Calculated properties

Formula	System	Functional	Remark	Core-level W 4f7/2 binding energy (from the Fermi level, calibrated to one measured line) [eV]	Core-level W 4f7/2 binding-energy shift (relative to the substrate's own line) [eV]
adsorbate-free W(110)	surface W atom (bonded to 10 W, and to N of the adsorbate; 0.1 Å above the adsorbate-free surface's top heavy atom; one of 3 alike) beside the adsorbed product of the step Hf(NMe2)4 → Hf(NMe2)3* + NMe2*, 0.88 nm⁻² coverage	PBEsol ΔSCF on r2SCAN+rVV10 geometries	its lab check passed, but had no case like this; the product may have lower forms	31.22	-0.17